{"formula": "amorphous SiOₓ (x = 1.5) containing one interstitial Mg atom", "case": "charge: 0, configurational average over supercells", "xc": "HSE06 on r2SCAN geometries", "remark": "not checked against measurements; the glass is a bond-switching model; charge or spin leaves the guest in some cells; an electronic state is unsure; a lower path may be missing", "migration barrier over 10 Å from the lowest-energy site [eV]": 2.69}
{"formula": "initially bare cubic TaN(100) after substitution of 5.2 N per nm², each by 3 F", "case": "lateral cell area of 0.77 nm²", "xc": "r2SCAN+rVV10", "remark": "a rebuilt layer, which a real surface needn't reach; r2SCAN+rVV10's magnetism here may be an artefact; the slab may be too thin; the starting surface has a lower form", "mean q_Bader of added F (bound to 2 Ta, at least one of them > 0.6 Å above the F) [e]": -0.77, "mean length of the bonds from added F to its Ta neighbours (2 bonded, one or more over 0.6 Å higher than the F) [Å]": 2.083}
{"formula": "5-layer stack of WS2 in AbA CaC BcB CaC AbA stacking", "case": "anion positions in capital letters, lowest atomic plane first", "xc": "r2SCAN+rVV10", "remark": "not checked against measurements", "interlayer binding energy per unit area per interface [meV/Å^2]": 22.31}
{"formula": "reaction in water in which the HO2⁻ anion oxidizes the Si–H bond of SiH3-H", "case": "extra explicit H2O: 3, etchant: 1 mol/L, reaction type: multistep oxidation", "xc": "LC-ωPBE-D3(BJ)/SMD//B3LYP-D4", "remark": "this method missed its lab check", "G_rel of the reactant complex (RC) at 25 °C, with the infinitely separated reactants set to zero [kJ/mol]": 13.2, "ΔG‡(TS1) vs. separated reactants (Si–O formation, 25 °C) [kJ/mol]": 36.4, "G_rel of the intermediate (adduct, 25 °C, separated reactants as reference) [kJ/mol]": 24.1, "ΔG‡ of TS2 for H transfer with O–H formation, Si–H cleavage and O–O cleavage at 25 °C, measured from the separated reactants [kJ/mol]": 102.9, "ΔGPC relative to isolated reactants (T = 25 °C) [kJ/mol]": -418.4}
{"formula": "gaseous BCl2(NEt2)", "case": "name: dichloro(diethylamino)borane", "xc": "r2SCAN-D4//ωB97X-D3(BJ)", "remark": "not checked against measurements; the ion is at best metastable; a dipole-bound anion wouldn't show in this basis", "adiabatic electron affinity Eea [eV]": -0.50}
{"formula": "O vacancy occupied by two H in amorphous In-Ga oxide with In:Ga = 3:1", "case": "averaged over sites", "xc": "HSE06", "remark": "a learned potential made the glass; not checked against measurements; the RPA puts such levels lower in energy", "(0/2+) charge transition level below the CBM [eV]": -0.98, "trap depth below EC of the (+2/0) level, after any downhill migration hop in each charge state [eV]": -0.86}
{"formula": "asymmetric tilt grain boundary in fcc Ir with tilt axis [111], θ = 8.9° and GB planes (0 1 -1)/(1 5 -6)", "xc": "r2SCAN", "remark": "not checked against measurements", "grain boundary energy per unit area [J/m^2]": 1.42}
{"formula": "Pd5GaAs", "sg": "No. 123", "case": "DFT-r2SCAN optimised crystal structure", "xc": "r2SCAN", "⟨vF⟩ [×10⁵ m/s]": 7.23}
{"formula": "amorphous SiO2 after drying, with 1.4 free OH/nm² and exposed, strained Si centers", "case": "C atom (in C4H8O; bonded to 2 H and 2 C; one of 2 alike) of reacted butanal (inserted into a surface Si-O bond), areal coverage of 0.69 per square nanometer", "xc": "PBEsol ΔSCF on r2SCAN+rVV10 geometries", "remark": "its lab check passed, but had no case like this; one small patch, and a learned potential made the glass; the surface is metastable, as it has a lower form; other products may be lower", "C 1s core-level binding energy (CLBE, from the surface's pre-adsorption vacuum level, aligned to one measured peak) [eV]": 290.32}
{"formula": "aqueous Si(OSiH3)2(OCH3)-OSiH3 + F⁻ reaction (Si–O cleavage, SiO2 cluster model)", "case": "associative pathway, 3 additional explicit waters, etchant concentration 1 mol/L", "xc": "r2SCAN-D4/SMD//B3LYP-D4", "remark": "this method missed its lab check", "G_rel of the reactant complex (RC) at 25 °C, with the infinitely separated reactants set to zero [kJ/mol]": 34.9, "G_rel of the intermediate (adduct, 25 °C, separated reactants as reference) [kJ/mol]": 18.4, "ΔG(isolated reactants → transition state 2) for cleavage of the Si–O bond at 25 °C [kJ/mol]": 74.1, "ΔGPC relative to isolated reactants (T = 25 °C) [kJ/mol]": 22.9}
{"formula": "gaseous TaF2(OH)", "case": "name: difluoro(hydroxo)tantalum", "xc": "binary-encounter-Bethe (BEB) theory on Hartree-Fock orbitals with an ωB97M-V threshold", "remark": "not checked against measurements; Hartree-Fock's electronic state may differ from DFT's", "maximum total EI cross section [Å²]": 7.99, "electron energy at the ionization cross section maximum [eV]": 92}
{"formula": "wurtzite-type CoO(0001) surface with a bridging OH coverage of 5.7 nm⁻² (model of the native oxide of Co)", "case": "reaction [C4H9S]* + HfCl4 → Cl* + [C4H9S]HfCl3 at a full inhibitor layer of butanethiol (bound by BuSH + OH* → C4H9S* + H2O; 5.7 per nm²), less one molecule per cell,, lateral cell area: 1.40 nm²", "xc": "HSE06-D3(BJ)//r2SCAN+rVV10", "remark": "not checked against measurements; from a constrained structure, not a true saddle; the constraint may raise the top; the products lie above the transition state", "transition-state energy referenced to the reactants at infinite separation [eV]": 0.18}
{"formula": "(2×1) reconstruction of clean Si(001)", "case": "band of the antisymmetric stretch of H bonded to Ge and Si (one mode per cell) at the reacting site after the step Ge2H6(g) → Ge2H5* + H* (at neighbouring atoms of two dimers in one row (bare Si and bare Si)), lateral cell size 2.4 nm²", "xc": "PBEsol", "remark": "the product may have lower forms", "band position (harmonic approximation) [1/cm]": 1535}
{"formula": "one tungsten atom on an unsupported 1H-WS2 monolayer with a pair of sulfur vacancies stacked directly above one another in the two faces", "case": "initial adsorption site, periodic layer of 79 atoms per supercell", "xc": "r2SCAN+rVV10", "HOMO level, with the atom-side vacuum level as zero [eV]": -5.02, "LUMO energy referenced to vacuum at the atom-bearing face [eV]": -4.23}
{"formula": "clean (0001) surface of ruthenium", "case": "C atom (bonded to 3 H and C) of intact adsorbed BuSH, areal coverage of 0.99 per square nanometer", "xc": "r2SCAN ΔSCF on r2SCAN+rVV10 geometries", "remark": "not checked against measurements; at best metastable, as a reacted form is lower; the hole is probably overscreened in this small cell", "core-level C 1s binding-energy shift (relative to C bonded to 3 H and C in gaseous BuSH, after adding the adsorbate-free surface's work function) [eV]": -0.82, "final-state (screening) part of the C 1s shift (relative to C bonded to 3 H and C in gaseous BuSH, after adding the adsorbate-free surface's work function) [eV]": -1.62}
{"formula": "reaction MgBr(NH2)(g) → MgBr(g) + NH2(g)", "xc": "ωB97M-V//ωB97X-D3(BJ)", "remark": "not checked against measurements", "BDE at 0 K [eV]": 3.59}
{"formula": "CoSi2", "sg": "No. 225", "case": "isolated [100] wire in vacuum, 1.04 nm in diameter,, 36 atoms/cell, cell formula Co12Si24, 300 K, I ∥ wire axis, site-projected within atomic spheres", "xc": "r2SCAN", "remark": "magnetic here, unlike the bulk, perhaps spuriously", "fraction of the ballistic conductance carried by undercoordinated atoms [%]": 74.0}
{"formula": "O atom elimination from CrO2Cl2 upon gas-phase electron capture to leave the CrOCl2⁻ anion", "xc": "PBE0-D3(BJ)//ωB97X-D3(BJ)", "remark": "not checked against measurements; the double hybrid and the other functionals disagree", "thermochemical threshold at 0 K [eV]": 0.63}
{"formula": "one tungsten atom incorporated on the ruthenium sublattice of RuAl at 4.3 Å below the aluminum-terminated (100) face", "xc": "rev-vdW-DF2", "W z-coordinate relative to the top atoms of the clean slab (positive towards vacuum) [Å]": -4.45, "W off-centering distance [Å]": 0.15, "d_min(W–Ru) [Å]": 2.55, "d_min(W–Al) [Å]": 2.68, "AIM atomic charge q_W [e]": -0.39, "largest host-lattice atomic displacement u_max [Å]": 0.27}
{"formula": "a-InGaZnO4 model prepared by cooling at 3 K/ps", "case": "O atom (bonded to 2 In, 1 Ga and 1 Zn; 3.10 Å from the defect) at an O vacancy (charge 0; the missing O was bonded to 1 In, 1 Ga and 1 Zn; nearest metals Ga at 1.5 Å, Zn at 1.8 Å, In at 1.8 Å, In at 3.4 Å and Zn at 3.4 Å)", "xc": "LAK on r2SCAN geometries", "remark": "such values missed their lab check; a learned potential made the glass", "¹⁷O quadrupole coupling constant (C_Q) [MHz]": -2.71}
{"formula": "Si(100)-(2×1), with one H on each dimer atom versus amorphous SiO2 with 4.1 OH per nm²", "case": "initial uptake of (cyclopentadienyl)trimethoxohafnium with no inhibitor, precursor at 10 Pa", "xc": "transition-state theory on ωB97M-V//r2SCAN+rVV10 (no better than guessing on published processes)", "remark": "r2SCAN+rVV10 missed its lab check on sticking probabilities; first steps on ideal surfaces, not a film's selectivity; one patch of a glass that a learned potential made; the limits are for a further step that takes 1 s or no time; the slab has a lower form; this approach missed its lab check on selectivity", "lower bound on log10 of the uptake rate on hydrogen-terminated silicon relative to SiO2 at 150 °C": -16.4, "lower bound on log10 of the uptake rate on hydrogen-terminated silicon relative to SiO2 at 250 °C": -14.7, "lower bound on log10 of the uptake rate on hydrogen-terminated silicon relative to SiO2 at 350 °C": -12.7, "log10 uptake rate ratio (H-terminated Si/SiO2, 150 °C, upper bound)": -9.7, "log10 uptake rate ratio (H-terminated Si/SiO2, 250 °C, upper bound)": -9.3, "log10 uptake rate ratio (H-terminated Si/SiO2, 350 °C, upper bound)": -8.1}
{"formula": "WSi2", "sg": "No. 139", "case": "substitutional Pt on the W site", "xc": "LAK + defect scattering theory", "remark": "not checked against measurements; only the initial slope, as a whole at.% may add far less", "Δρ0,avg/c in the dilute limit [μΩ cm per at.%]": 132}
{"formula": "In_4 on clean AlN(10-10)", "case": "not reacted with the substrate", "xc": "PBEsol", "remark": "the same calculation in r2SCAN+rVV10 missed its lab check", "energy of the heaped or upright form less the flat-lying form [eV]": 0.71}
{"formula": "[MoOF4(OH)]- (solvent: water)", "case": "octahedrally coordinated, singlet spin state", "xc": "ωB97M-V/SMD//B3LYP-D4 with no outer waters", "HOMO energy [eV]": -11.951, "lowest unoccupied molecular orbital (LUMO) energy (state may be diffuse) [eV]": -1.249, "ΔG_solv (implicit solvent) [kJ/mol]": -229.0, "μ (center-of-mass origin) [D]": 3.52}
{"formula": "amorphous In-Ga-Zn-O (In:Ga:Zn = 2:1:1)", "case": "In atom (bonded to 6 O; 3.06 Å from the defect) at interstitial H (charge +1; as a hydroxyl; nearest metals Zn at 2.4 Å, Ga at 2.5 Å, In at 2.6 Å, In at 2.7 Å and In at 2.7 Å)", "xc": "r2SCAN", "remark": "such values missed their lab check, which had only other elements; a learned potential made the glass; the sign means little, as η is near 1", "nuclear quadrupole interaction constant C_Q(¹¹⁵In) [MHz]": 178, "asymmetry ηQ of the quadrupole coupling tensor": 0.91}
{"formula": "hexagonal La2O3", "sg": "P-3m1", "case": "Zr on La's site, net spin 0 μB at charge +1 and 1 μB at charge 0, in a metastable form at charge +1", "xc": "DD-r2SCAN", "remark": "the host also self-traps holes; such values missed their lab check", "emission FWHM at 0 K for hole capture in charge state 0 [eV]": 0.51}
{"formula": "an adlayer of CH3O on Co(0001)", "case": "0.85 nm² cell", "xc": "optB88-vdW//rev-vdW-DF2", "remark": "not checked against measurements", "Ē_f per adsorbate (θ = 1.2 nm⁻², zero of energy: CH4(g), H2O(g), H2(g)) [eV]": 0.26, "Ē_f per adsorbate (θ = 2.4 nm⁻², zero of energy: CH4(g), H2O(g), H2(g)) [eV]": 0.32, "Ē_f per adsorbate (θ = 3.5 nm⁻², zero of energy: CH4(g), H2O(g), H2(g)) [eV]": 0.34, "Ē_f per adsorbate (θ = 4.7 nm⁻², zero of energy: CH4(g), H2O(g), H2(g)) [eV]": 0.38, "Ē_f per adsorbate (θ = 5.9 nm⁻², zero of energy: CH4(g), H2O(g), H2(g)) [eV]": 0.43, "Ē_f per adsorbate (θ = 7.1 nm⁻², zero of energy: CH4(g), H2O(g), H2(g)) [eV]": 0.46}
{"formula": "gas-phase reaction BCl2(hfac) → BCl2 + hfac", "case": "hfac: hexafluoroacetylacetonato", "xc": "a collision-limit estimate on PBE0-D3(BJ)", "remark": "not checked against measurements", "upper-bound log10 k(p→∞) at 200 °C, with k in s⁻¹": -36.8, "upper-bound log10 k(p→∞) at 300 °C, with k in s⁻¹": -26.7, "upper-bound log10 k(p→∞) at 400 °C, with k in s⁻¹": -19.5}
{"formula": "decomposition of surface-bound CH2CH2CHC to surface-bound CHCH2CHC and hydrogen adatom on Rh(211)", "xc": "r2SCAN+rVV10//rev-vdW-DF2", "remark": "the same calculation in rev-vdW-DF2 missed its lab check; the slab's lower magnetic state isn't used", "reaction barrier measured from the adsorbed reactant [eV]": 0.46}
{"formula": "MoNCl2* on the Mo/N-terminated β-Mo2N(001) surface", "xc": "rev-vdW-DF2", "remark": "this method missed its lab check", "reaction energy to form it from solid molybdenum and gaseous HCl, NH3 and H2 [eV]": -2.98}
{"formula": "the gas-phase dissociative ionization e⁻ + GeF2Br → GeF2⁺ + Br + 2 e⁻", "xc": "PBE0-D3(BJ)//ωB97X-D3(BJ)", "remark": "not checked against measurements", "thermochemical threshold at 0 K [eV]": 12.65}
{"formula": "Br⁺ fragment ion production via e⁻ + GaOBr → GaO + Br⁺ + 2e⁻ in the gas phase", "xc": "CCSD(T)//ωB97X-D3(BJ)", "remark": "not checked against measurements", "thermochemical threshold at 0 K [eV]": 14.86}